We ran ωB97M-V//r2SCAN+rVV10 on C2H6 on clean monoclinic HfO2(-111) (coverage 0.76 × 10¹⁴ cm⁻², molecular state) and found that its adsorption energy (negative if bound) is -0.45 eV.
When a Zn atom (bonded to 4 O at 1.93 to 2.09 Å) in a-InGaZnO4 at a low density of 5.53 g/cm³ (quenched structure 5, no defects) is calculated with HSE06 on r2SCAN geometries (remark: such values missed their lab check; a learned potential made the glass), the QCC C_Q for Zn-67 is 18.2 MHz.
We ran r2SCAN meta-GGA on (Zn, Si)-codoped w-AlN with Zn on 12.5% and Si on 12.5% of cation sites (zero pressure, one Al36Zn6Si6N48 SQS) and found that its c-axis longitudinal acoustic velocity with piezoelectric stiffening is 10.44 km s⁻¹.
When the nonpolar orthorhombic Pbcn polymorph of HfO2 at an Co cation fraction of 6.25% and a compensating O-vacancy site fraction of 3.12% (zero pressure, one Hf30Co2O62 SQS) is calculated with HSE06 on r2SCAN+rVV10 geometries (remark: not checked against measurements), the calculated energy gap (counting any defect levels) is 4.05 eV.
When a Ga atom (neighbours O at 1.79, 1.82 and 1.84 Å; nearest metal Ga at 2.67 Å; 1.87 Å from the defect) at an O vacancy (charge +1; the missing O was bonded to 2 Ga and 1 Zn; nearest metals Ga at 1.9 Å, Ga at 1.9 Å, Zn at 2.8 Å, Ga at 3.2 Å and Ga at 3.3 Å) in non-crystalline In–Ga–Zn oxide with [In]:[Ga]:[Zn] = 1:3:2 is calculated with HSE06 on r2SCAN geometries (remark: not checked against measurements; a learned potential made the glass; this method's Ga and In couplings were 30 to 70% too small in two measured radicals; the isotropic part lacks core polarization; this form is never the stable one in HSE06), the isotropic average Tr(A)/3 of the ⁶⁹Ga hyperfine tensor is 629 MHz, the principal value of A(⁶⁹Ga) with the smallest magnitude is 568 MHz, the principal ⁶⁹Ga hyperfine coupling constant of intermediate magnitude is 572 MHz and the ⁶⁹Ga hyperfine principal value (largest in magnitude) is 747 MHz.
We ran optB88-vdW//rev-vdW-DF2 on the elementary step *Si3H8 + *Cl → *SiH3SiH2SiH2 + *HCl on the Si-terminated RhSi(011) surface (MnP structure, b < a < c) (remark: not checked against measurements) and found that its ΔE of reaction with adsorbates at infinite separation is 0.21 eV.
We ran r2SCAN meta-GGA on F at the Σ3 (111)[1-10] symmetric tilt grain boundary (coherent twin) in fcc Cu (1.51 solute atoms per nm²) (remark: this method missed its lab check; the solute's site lies off the boundary plane) and found that its ΔE_seg of the lowest-energy segregation site vs. the most stable bulk Cu site (negative = favourable) is 0.00 eV.
When the etch step (*O)3SiH + HF(g) + H2O(g) → (*O)3SiF + H2(g) + H2O(g) (HF replacing H, with H2O as the proton's relay) on SiO2(101) surface in the α-cristobalite phase with a silanol number of 4.9 OH/nm² (single silanols) (lateral cell size: 1.63 nm²) is calculated with HSE06-D3(BJ)//r2SCAN+rVV10 (remark: not checked against measurements), the energy of co-adsorption of both molecules prior to reaction (exothermic negative) is -1.29 eV, the net energy change from isolated reactants to isolated products is -1.31 eV, the final-state energy relative to the separated reactants (products still adsorbed) is -2.06 eV and the desorption energy E_des of both gas-phase products is 0.74 eV.
When SnO2 (P42/mnm) with Nb on 3.12% of the Sn sites (8.6×10²⁰ cm⁻³) (periodic array of neutral dopants, at the undoped r2SCAN lattice, no spin-orbit coupling) is calculated with LAK on r2SCAN geometries (remark: the same calculation in HSE06 missed its lab check; dopant states pin the Fermi level, so the carrier count is an estimate), the calculated doped-minus-undoped band gap difference using the host-like band edges is 0.106 eV.
We ran harmonic transition-state theory on rev-vdW-DF2 on the Langmuir–Hinshelwood step Zn(C2H5)* + WCl5* → Zn(C2H5)Cl* + WCl4* on W(110) (remark: this method missed its lab check on barriers; close to its periodic image, so may depend on the cell's size; only an estimate, as no saddle converged; a reactant or product has no intact minimum) and found that its log10 of the forward rate coefficient in s⁻¹ per surface site at 200 °C, for unit coverages of the reactants is 4.5, its log10 of the forward rate coefficient in s⁻¹ per surface site at 300 °C, for unit coverages of the reactants is 5.8 and its log10 of the forward rate coefficient in s⁻¹ per surface site at 400 °C, for unit coverages of the reactants is 6.8.
We ran HISS on the Sn–vacancy pair in diamond cubic Si (M_tot = 2 μ_B at q = 0, M_tot = 1 μ_B at q = -1) (remark: it has rearranged away from the named sites; the spin is unsure; this method missed its lab check) and found that its (−1/0) CTL above the VBM is 0.93 eV and its (−1/0) CTL below the CBM is 0.48 eV.
We ran vdW-DF2 on BH3 adsorbed on the bare (110) facet of Mo (coverage 0.89 × 10¹⁴ cm⁻², molecular state) (remark: the same calculation in r2SCAN+rVV10 missed its lab check) and found that its binding energy relative to ½ B2H6 (negative = more stable than ½ B2H6) is -1.31 eV.